Computed values

* (-111) facet of monoclinic HfO₂, bare before replacement of O by 2 Cl at 0.8 nm⁻², recoil ejection of HfCl2 from the surface, E_kick = 17.1 eV away from the surface along its normal, on HfCl₂ as a whole incl. bridging ligands, single run, 5 Hf-O and 3 Cl-Hf anchoring bonds, Hf 1.77 Å below the topmost atom, 1.31 nm² cell, 0 K, fragment tracked as kicked atoms with attached ligands, dissociated ones removed: r²SCAN molecular dynamics (remark: may be off, as the trajectory didn't conserve energy well) departing fragment's kinetic energy normal to the surface at 167.02 fs 1.07 eV, departing fragment's kinetic energy normal to the surface at 238.08 fs 0.47 eV, departing fragment's kinetic energy normal to the surface at 337.06 fs 0.27 eV, departing fragment's kinetic energy normal to the surface at 457.06 fs 0.26 eV